Calculated properties

magnesia (Fm-3m, no. 225), O primary knock-on atom (PKA), bonded to 6 Mg, 184-atom cell at 0 K, kicked about 3° off [111], 53° from pointing at a bonded neighbour, on a line that passes 0.2 Å from the Mg atom 3.6 Å ahead by r2SCAN molecular dynamics (remark: this method missed its lab check in oxides; from the kinematics of one head-on collision with a free atom) → minimum xenon ion kinetic energy to reach the recoil threshold for any stable defect 167 eV, threshold electron energy for any lasting knock-on damage 350 keV
bare amorphous InGaZnO4, C atom (bonded to 2 O and C) of intact adsorbed acetic acid, coverage 0.86 per nm² by r2SCAN+rVV10 (remark: one small patch, and a learned potential made the glass; at best metastable, as a reacted form is lower) → C-O bond length (min) 1.26 angstrom, longest C-O bond distance 1.28 angstrom, internuclear distance of the carbon-carbon bond 1.50 angstrom, height z (z = 0 at the top heavy atom of the adsorbate-free surface) 0.9 angstrom
(2×1) Si(100) with H on every dimer atom, one each, etch step (*Si)2SiF2 + HCl(g) → (*Si)SiClF2 + *SiH (HCl breaking the Si-Si back bond; once the site has reacted with 1 HF), 1.18 nm² cell by RPBE//r2SCAN+rVV10 (remark: not checked against measurements) → ΔE_ads before reaction (negative if bound) 0.04 eV, reaction energy from the separated reactants to the product -0.18 eV
a single Mn adatom on Al(111) by RPBE (remark: the same calculation in r2SCAN+rVV10 missed its lab check on metal adatoms) → adsorption energy referenced to the isolated gas-phase atom (negative if bound) -1.849 eV
Si0.5Ge0.5(100)(2×1) with one H per dimer atom, etch step (*Si)2(*SiH)GeH + H2O(g) → (*Si)(*SiH)GeH(OH) + *SiH (H2O breaking the Ge-Si back bond), at a site where one Ge atom starts bonded to H at 1.54, Si at 2.40, Si at 2.41, Si at 2.44 Å, 1.22 nm² cell by HSE06-D3(BJ)//r2SCAN+rVV10 (remark: not checked against measurements; one random arrangement of the alloy) → ΔE_ads before reaction (negative if bound) -0.23 eV, reaction energy from the separated reactants to the product 0.77 eV
non-crystalline In–Ga–Zn oxide with [In]:[Ga]:[Zn] = 10:1:1, O atom (bonded to 3 In; 3.51 Å from the defect) at interstitial H (charge -1; as a hydroxyl; nearest metals In at 2.6 Å, Ga at 2.7 Å, In at 2.7 Å, In at 2.7 Å and In at 2.8 Å) by r2SCAN meta-GGA (remark: such values missed their lab check; a learned potential made the glass; it may ionize in a larger cell; metals trap two of the electrons, and in HSE06 such forms are almost never as stable as charge +1) → C_Q(¹⁷O) 4.95 MHz, quadrupolar asymmetry parameter ηQ 0.54
a-C:H (36 at.% H, C96H54), one CO molecule by transition-state theory on rev-vdW-DF2 on r2SCAN+rVV10 geometries (remark: not checked against measurements; the glass is a bond-switching model; for the intact gas, which may also react with the glass; uncertain by an order of magnitude or more; a real film may be far more permeable; in some cells a lower path may be missing) → decadic logarithm of the gas permeability coefficient in mol/(m s Pa), low-concentration limit, 25 °C, median of 5 model cells -45.4, decadic logarithm of the gas permeability coefficient in mol/(m s Pa), low-concentration limit, 200 °C, median of 5 model cells -34.4, decadic logarithm of the gas permeability coefficient in mol/(m s Pa), low-concentration limit, 400 °C, median of 5 model cells -28.7
dissociation of FeCl(CO)3⁻ into Fe(CO)3 and Cl⁻ in the gas phase by ωB97M-V//ωB97X-D3(BJ) (remark: not checked against measurements) → dissociation energy at 0 K 2.56 eV
perovskite-type SrTiO3 in which barium replaces 4 of the strontium atoms in 8 formula units, one quasi-random cell, (001) film at 0% biaxial strain, space group Cc, pseudocubic axes a ≤ b by r2SCAN+rVV10 (remark: not checked against measurements; for one orientation of the dopants; omits the quantum motion that keeps real SrTiO3 non-polar; includes local shifts around the defects) → mean polar displacement Δ_Ti along a 0.074 angstrom, average polar displacement of Ti along b 0.074 angstrom, mean polar off-centring of titanium along the c axis 0.079 angstrom
a-SiO2 surface at a coverage of 4.1 OH/nm², band of the Si-O stretch of OH bonded to Si (mixed with the motion of the slab's own bonds; the lower in wavenumber of 2 such; one mode per cell) at the reacting site before the step O-H* + SiPh(OMe)3 → O-SiPh(OMe)2* + MeOH, 1.5 nm² cell by r2SCAN+rVV10 (remark: one small patch, and a learned potential made the glass) → mean bond length ⟨r⟩ of the stretching bonds 1.633 angstrom, Cartesian interatomic force constant along the bond 25.9 eV/Å²
dysprosium-doped AlN, rocksalt phase, doping level 8.33% of cation sites, stress-free, one quasi-random Al44Dy4N48 cell by DFT-LDA (remark: not checked against measurements) → a lattice parameter 4.109 angstrom
beta-silicon nitride, Ag interstitial (Ag_i), net spin 0 μB at charge -1 and 1 μB at charge -2 by r2SCAN meta-GGA (remark: one charge is never the lowest (negative U); such values missed their lab check) → energy released on relaxing charge state -1 from the equilibrium geometry of charge state -2 to its own 1.54 eV
H-covered GaN(0001), with one Si atom in the nearest like top site that isn't bonded to the site, reaction H* + H* → H2(g) (recombinative desorption) at two neighbouring top atoms (Ga-H and Ga-H), H on three top atoms in four, 1.05 nm² cell by rev-vdW-DF2//r2SCAN+rVV10 (remark: r2SCAN+rVV10 missed its lab check on barriers) → forward reaction barrier, Ea,fwd 1.82 eV, Ea,rev (from adsorbed products) 0.07 eV
clean NiAl(110), surface Al atom (bonded to 6 Ni and 2 Al, and to O of the adsorbate; 0.2 Å above the adsorbate-free surface's top heavy atom; one of 2 alike) beside intact adsorbed Ti(OMe)4, coverage 1.08 per nm² by r2SCAN ΔSCF on r2SCAN+rVV10 geometries (remark: its lab check passed, but had no case like this; its calibration, in a metal, may not carry over) → EB(Al 2p3/2) (EF = 0, calibrated to one experimental line) 72.87 eV
SiGe (F-43m) with Ga replacing 0.926% of the Si atoms (2.2×10²⁰ cm⁻³), ordered alloy, periodic array of neutral dopants, at the undoped r2SCAN lattice, no spin-orbit coupling by TASK on r2SCAN geometries (remark: not checked against measurements) → zone-folding-corrected Fermi velocity ratio vF(doped)/vF(undoped band) 0.99, spectral weight of the unfolded band at the Fermi surface 94 %, projection of the band onto Ga atoms at the Fermi surface 1.7 %, projection of the pristine host band onto the atom the dopant replaces, at the Fermi surface 0.4 %
non-crystalline In-Ga oxide of metal composition In:Ga = 1:5, Ga atom (neighbours O at 1.81, 1.88, 1.90 and 1.91 Å; H at 2.17 Å; nearest metal Ga at 2.90 Å; 2.17 Å from the defect) at interstitial H (charge 0; as H on metal; nearest metals Ga at 2.1 Å, Ga at 2.2 Å, Ga at 2.9 Å, Ga at 2.9 Å and In at 3.1 Å) by r2SCAN meta-GGA (remark: a learned potential made the glass; the structure isn't a minimum in HSE06; this form is never the stable one in HSE06) → s-projected atomic spin population (PAW sphere) -0.005 electrons, atomic p spin population (PAW sphere) -0.003 electrons, spin-up minus spin-down d occupation in the atom's PAW sphere 0.009 electrons
pre-reactive complex for the protonolysis reaction SiHCl3 + HN(CH3)2 → SiCl3N(CH3)2 + H2 in the gas phase, singlet by r2SCAN-D4//ωB97X-D3(BJ) (remark: not checked against measurements) → H_rel (298 K, separated reactants as zero) -28.1 kJ/mol
LuRu (Pm-3m, no. 221), averaged over orientations, single crystal with fully diffuse surfaces by r2SCAN + a Boltzmann size-effect model (remark: not checked against measurements; its bulk resistivity comes from a calculation that missed its lab check) → square-wire resistivity at 295 K and 5 nm linewidth 22.1 μΩ·cm, square-wire resistivity at 295 K and 10 nm linewidth 14.5 μΩ·cm, square-wire resistivity at 295 K and 20 nm linewidth 10.6 μΩ·cm, square-wire resistivity at 295 K and 50 nm linewidth 8.30 μΩ·cm
S substituting for Si at the coincidence interface of Si-terminated CoSi2(111) with N-terminated wurtzite AlN(000-1), most stable site, one solute atom per 1.10 nm², matched at 9:13 surface cells, rotated by 13.9°, AlN strained by 0.7% and 0.7% by r2SCAN meta-GGA (remark: an idealized interface, with no sites tried inside the AlN) → distance between the sulfur solute and its closest cobalt neighbor 2.20 angstrom, distance between the sulfur solute and its closest silicon neighbor 2.23 angstrom, net atomic charge of the S solute (Bader) -1.02 e, atomic volume of the S solute (Voronoi) 14.7 Å³
amorphous Al2O3 film surface carrying 7.2 fluorine atoms per nm², reaction Al* + F* + Zn(C2H5)2(g) → Al(C2H5)* + ZnF(C2H5)(g) at a top Al atom (originally bonded to 2 O and 2 F), 1.11 nm² cell by HSE06-D3(BJ)//r2SCAN+rVV10 (remark: not checked against measurements; one patch of a glass that a learned potential made; the surface is metastable, as it has a lower form) → ΔE_uptake of the ligand 0.57 eV
SiH2N(CH3)2 adsorbed on Ru/Si-terminated CsCl-type RuSi(110) by RPBE//rev-vdW-DF2 (remark: the same calculation in rev-vdW-DF2 missed its lab check) → E_form using CH4, NH3, SiH4 and H2 gases as references 1.28 eV
clean monoclinic HfO2(-111), ordered monolayer of the phosphonic acid C2H7O3P (R-PO(OH)2 → RPO3H* + H*, R = ethyl, H* on a surface anion), 2.29 molecules per nm², 1 per cell by rev-vdW-DF2 (remark: this kind of calculation missed its lab check; such changes were mostly too negative; protons moved, so the layer isn't quite the equation's product) → WF shift vs. uncoated substrate (flat-band vacuum-level step) -1.42 eV
tetragonal (P42/nmc) ZrO2 with uncompensated vacancies on 3.12% of the O sites, clamped to the polar phase's (001) plane at +2% biaxial strain, in its own lowest orientation, Zr32O62 cell by r2SCAN+rVV10 (remark: the cell is held, and may deform if free; the atoms moved further after the cell was relaxed, which leaves some stress) → effective infrared-active mode frequency 159 1/cm
Cl atom transfer from adsorbed SiBrCl2 to the Si-terminated NbSi2(10-12) surface, leaving SiBrCl* by rev-vdW-DF2 (remark: not checked against measurements) → reaction energy for separately adsorbed reactants and products -0.31 eV
aluminum nitride, Ti incorporated on the Al sublattice (Ti_Al), charge +1 by r2SCAN meta-GGA (remark: such values missed their lab check) → initial-state N 1s core-level binding energy shift relative to the pristine crystal, averaged over 3 atoms at 1.9 Å from the defect center (lower value of 2 inequivalent site types at that distance) 1.06 eV, initial-state N 1s core-level binding energy shift relative to the pristine crystal for an atom 1.9 Å from the defect center (higher value of 2 inequivalent site types at that distance) 1.14 eV, defect-induced change in the 1s binding energy of one nitrogen atom 3.0 Å from the center of the defect (initial-state model, relative to the perfect crystal) 0.66 eV
rutile TiO2 with 1 Ti replaced by Sn in a supercell of 8 formula units, (001) film at -2% biaxial strain, space group Immm by r2SCAN+rVV10 (remark: not checked against measurements; functionals give different space groups) → average Ti bond length 1.945 angstrom, shortest Ti–ligand distance 1.909 angstrom, effective coordination number of Ti 6, largest titanium shift from the ideal position 0.06 angstrom, average Sn bond length 2.027 angstrom, shortest Sn–ligand distance 1.993 angstrom
CaMgSi2O6 in the amorphous state, reaction Mg-O + H2O → Mg-OH + H-O of one molecule with one Mg-O bond, at one 1.91 Å bond picked as typical, with the attacked Mg bonded to 4 O, and the leaving O to 1 Si, 1 Mg and 1 Ca at angles of 98° and 142° to the bond, with the molecule beside it, before it reacts by r2SCAN+rVV10 (remark: a learned potential made the glass; other bonds change too) → Mg–O distance (attacked atom to leaving atom) 1.90 angstrom, distance between the attacked Mg and the O of the molecule 2.65 angstrom, d(O_molecule–H_transferred) 1.05 angstrom, distance d(O–H) between the leaving and transferred atoms 2.50 angstrom
ferroelectric Pca2_1 Hf0.5Zr0.5O2(001) film sandwiched between Mo(110) electrodes under short-circuit conditions, 8 cation planes thick, ordered alloy, bcc Mo strained to fit the film, abrupt single-domain model, polarization counted from cubic fluorite, with 1/6 O added for each outermost cation at its top interface, polarized away from the top interface, at the interface that the polarization points away from by r2SCAN+rVV10 (remark: not checked against measurements) → interplanar distance from the film's interfacial cation layer to the nearest electrode plane 2.87 angstrom, corrugation of the electrode plane nearest the film 0.28 angstrom, areal Bader charge density of the nearer half of the electrode 4.37 e/nm², mean Bader charge q_Bader of the film's outermost O -1.23 e, largest outward offset of the film's O from its terminal cation layer 1.67 angstrom
H3O⁺-mediated hydrolysis of the Si–O bond of the SiO_xN_y model cluster Si(NH2)2(OH)-OSiH3 in water, 3 further explicit waters, etchant at 1 mol/L, associative path by ωB97M-V/C-PCM//B3LYP-D4 (remark: this method missed its lab check; the change with temperature is unreliable; probably overstates the barrier, as another protonated group would leave first) → log₁₀(k_TST/s⁻¹) per bond (80 °C, [etchant] = 1 M) 2.7, log₁₀(k_TST/s⁻¹) per bond (160 °C, [etchant] = 1 M) 4.2
C2H2* → 2 CH* on Si-precovered Rh(111) (15.9 Si/nm²), 1.01 nm² cell by RPBE//rev-vdW-DF2 → transition-state energy relative to the adsorbed reactant 0.99 eV, reverse barrier referenced to the products adsorbed separately 1.48 eV, ETS − E(gas-phase reactant) -0.43 eV
the reaction SiN(C(CH3)(NCH3))(CH3)* → Me-amd* + Si* on Ni(111), Me-amd: N,N'-dimethylacetamidinate by r2SCAN+rVV10//rev-vdW-DF2 (remark: not checked against measurements) → reaction energy for separately adsorbed reactants and products -0.03 eV
monoclinic (P21/c) ZrO2 with Gd on 6.25% of the cation sites and compensating vacancies on 1.56% of the O sites, clamped to the polar phase's (111) plane at +3% biaxial strain, in its own lowest orientation, one quasi-random Zr30Gd2O63 cell by r2SCAN+rVV10 → mean Bader net atomic charge on gadolinium 2.20 e, mean Bader net atomic charge on zirconium 2.67 e, mean Bader net atomic charge on oxygen -1.34 e